DFT results

| Crystal | Symmetry | Case | Method | Remark | Result |
|---|---|---|---|---|---|
| Ta₂C | P3̄m1 | Cd replacing Ta (CdTa) | PBEsol on r2SCAN geometries | not checked against measurements | heat of solution of cadmium (references: bulk Cd and bulk Ta) 3.75 eV |
| single Sb adatom on the Hf(0001) surface | - | - | r2SCAN+rVV10 | this method missed its lab check on barriers; the slab's magnetism may be an artefact | Ed (hopping, easiest direction) 0.102 eV |